First-principles data

- bare amorphous InGaZnO4, band of the antisymmetric deformation of CH3 bonded to Al (2 modes per cell) at the reacting site after the step AlMe2* → AlMe* + Me* (earlier: AlMe3 monomer dissociates at its bond to Me), 1.2 nm² cell: r2SCAN+rVV10 (remark: such values missed their lab check in r2SCAN+rVV10; one small patch, and a learned potential made the glass; the product may have lower forms) harmonic vibrational frequency of the band's lowest mode 1436 cm-1, max. harmonic freq. in the band 1449 cm-1
- Q³ α-cristobalite SiO2(101) surface (4.9 SiOH nm⁻²), band of the Si-O stretch of OH bonded to Si (mixed with the bend of OH bonded to Si; motion of the slab's own bonds; 7 modes per cell) at the reacting site before the step O-H* + Si(nPr)(OMe)3 → O-Si(OMe)3* + C3H8, 1.6 nm² cell: r2SCAN+rVV10 (remark: such values missed their lab check in r2SCAN+rVV10) harmonic vibrational frequency of the band's lowest mode 889 cm-1, max. harmonic freq. in the band 956 cm-1, harmonic vibrational wavenumber for light polarised along the surface normal 927 cm-1, harmonic wavenumber for an electric field parallel to the surface 911 cm-1
- (2×1) reconstruction of clean Si(001), band of the bend of SiH bonded to Ge and two Si (2 modes per cell) at the reacting site after the step SiH3Cl(g) → SiH2Cl* + H* (at the two atoms of one dimer (bare Si and bare Ge)), 2.4 nm² cell: r2SCAN+rVV10 (remark: the product may have lower forms) harmonic vibrational frequency of the band's lowest mode 603 cm-1, max. harmonic freq. in the band 622 cm-1
- clean TiN(100), band of the Hf-Cl stretch of Cl bonded to Hf and Ti (2 modes per cell) at the reacting site after the step HfCl4 → HfCl3* + Cl*, 1.2 nm² cell: r2SCAN+rVV10 (remark: such values missed their lab check in r2SCAN+rVV10; the product may have lower forms; less sure, as it couples to atoms that were held) harmonic vibrational frequency of the band's lowest mode 338 cm-1, max. harmonic freq. in the band 357 cm-1
- W(110) with 0.5 ML O in threefold hollows, (2×1), band of the antisymmetric deformation of CH3 bonded to Si (6 modes per cell) at the reacting site after the step SiMe3(NMe2) → SiMe3* + NMe2*, 1.1 nm² cell: r2SCAN+rVV10 (remark: such values missed their lab check in r2SCAN+rVV10; the product may have lower forms) harmonic vibrational frequency of the band's lowest mode 1420 cm-1, max. harmonic freq. in the band 1448 cm-1
- bare Mo(110), band of the antisymmetric stretch of H bonded to Mo and Si (mixed with the symmetric stretch of H bonded to Mo and Si; 2 modes per cell) at the reacting site after the step SiH3(NiPr2) → SiH3* + NiPr2*, 1.1 nm² cell: r2SCAN+rVV10 (remark: such values missed their lab check in r2SCAN+rVV10; the product may have lower forms) harmonic vibrational frequency of the band's lowest mode 1028 cm-1, max. harmonic freq. in the band 1034 cm-1